Calculated properties

Compound	Space group	Method	Result
trigonal Ga2In2Ag4Mg3	P-3m1	r2SCAN	states at the Fermi level 0.33 per eV per atom
monoclinic Ca2CmNbO6	Pc	r2SCAN	electrons per atom (filled shells, O 2p) 5.0; band centre from the valence band top (filled shells, O 2p) -2.22 eV
orthorhombic AlScMnS4	Imma	r2SCAN	elastic constant (C44) 46.5 GPa; elastic constant (C55) 46.4 GPa; elastic constant (C66) 29.6 GPa
orthorhombic Ru2CaSrO6	Pmc2_1	r2SCAN	magnetisation 0.40 T; spin polarisation at Fermi level -100 %
monoclinic WZr5	Cm	r2SCAN	permittivity at 633 nm (ε1) -2.9; permittivity at 633 nm (ε2) 19
monoclinic Ag2PO4	P2_1/m	r2SCAN	field gradient Vzz (P) -1.60 ×10²¹ V/m²; field gradient's asymmetry (P) 0.26
trigonal Ga2CuAc3O9	P-3m1	HSE06	theoretical least direct gap 2.33 eV; theoretical band gap with spin-orbit coupling 1.96 eV
Li3Cu2FeO6	C2/m	r²SCAN+U	electrons per atom (filled shells, Cu 3d) 9.0; band centre from the valence band top (filled shells, Cu 3d) -5.02 eV; electrons per atom (filled shells, Fe 3d) 5.7; band centre from the valence band top (filled shells, Fe 3d) -5.67 eV; electrons per atom (filled shells, O 2p) 5.2; band centre from the valence band top (filled shells, O 2p) -2.91 eV